formula & case & theory & remark & net charge on the attacked B by Bader partitioning [e] & QTAIM charge of the leaving O atom [e] \\
\hline
borophosphosilicate glass (Si$_{28}$B$_{6}$P$_{4}$O$_{75}$, B:P:Si = 3:2:14) & reaction B-O + HBr → B-Br + H-O of one molecule with one B-O bond, at one 1.35 Å bond picked as typical, with the attacked B bonded to 3 O, and the leaving O to 1 B and 1 Si at an angle of 142° to the bond, before the molecule comes & r2SCAN+rVV10 & the glass is a bond-switching model & 2.43 & -1.62 \\